DFT results

When breithauptite (NiSb) (P63/mmc) (r2SCAN structure) is calculated with DFT (r2SCAN), the product ρλ of resistivity and mean free path (constant mean free path, along a) is 9.93 ×10⁻¹⁶ Ω m², the product ρλ of resistivity and mean free path (constant mean free path, along c) is 10.4 ×10⁻¹⁶ Ω m² and the product ρλ of resistivity and mean free path (constant mean free path, from the conductivity's mean over directions) is 10.1 ×10⁻¹⁶ Ω m².